Calculated properties

ordered Ga₀.₅Al₀.₅N in R3m, R3m ordering, 25% unlike pairs by PBE → energy relative to the Pm order 2.136 meV/atom
ordered Mg₀.₅Zn₀.₅O in Pmm2, P4̄m2-ordered by revPBE+D3(BJ) (remark: doubtful: it includes the strain energy of another functional's geometry) → energy relative to the Pm order -2.180 meV/atom